CdHg4SeTe4 (No. 1) was studied in r2SCAN, where its ΔE_f equals -0.3 eV atom⁻¹.
Within r2SCAN+SOC, Te6Zr5 (No. 164) (remark: doubtful: it includes the strain energy of another functional's geometry) is found to have a ΔE_f of -1.0 eV atom⁻¹.
Ga3NAsSb (Cm) was studied in PBEsol, where its ΔE_f equals -0.1 eV atom⁻¹.
Cu2InS2Se (No. 9) was studied in HSE06 (remark: doubtful: it includes the strain energy of another functional's geometry), where its ΔE_f equals -0.4 eV atom⁻¹.
PdPt2Se3Te3 (No. 157) was studied in r2SCAN+D3(BJ), where its ΔE_f equals -0.4 eV atom⁻¹.
Within r2SCAN+SOC, BaCu2HfSe4 (I222) (remark: doubtful: it includes the strain energy of another functional's geometry) is found to have a ΔE_f of -1.2 eV atom⁻¹.
Mg2HgZnS4 (P3m1) was studied in r2SCAN, where its ΔE_f equals -1.1 eV atom⁻¹.
Ag3In3Mg (No. 148) was studied in PET-OMAD-S (machine-learned potential), where its ΔE_f equals -0.1 eV atom⁻¹.
Within MS-B86bl, BaBi2Zn2 (No. 139) (remark: doubtful: it includes the strain energy of another functional's geometry) is found to have a ΔE_f of -0.4 eV atom⁻¹.
Within LDA, GaOSc3 (No. 194) (remark: doubtful: it includes the strain energy of another functional's geometry) is found to have a ΔE_f of -1.7 eV atom⁻¹.
BaCuPdSb2 (No. 129) was studied in HSE06 (remark: doubtful: it includes the strain energy of another functional's geometry), where its ΔE_f equals -0.8 eV atom⁻¹.
O2SrZn (No. 152) was studied in MACE-MPA-0+D3(BJ) (machine-learned potential), where its ΔE_f equals -2.3 eV atom⁻¹.
Ga4Al2P3As3 (P-4m2) was studied in AM05 (remark: doubtful: it includes the strain energy of another functional's geometry), where its ΔE_f equals -0.4 eV atom⁻¹.
Within optB88-vdW, C6Mo2Ti3W (No. 12) (remark: doubtful: it includes the strain energy of another functional's geometry) is found to have a ΔE_f of -0.6 eV atom⁻¹.
Within MACE-MPA-0 (machine-learned potential), Ba2MgAs2 (Cmc21) is found to have a ΔE_f of -1.0 eV atom⁻¹.
Within r2SCAN, FrH5Rb4 (No. 71) is found to have a ΔE_f of -0.2 eV atom⁻¹.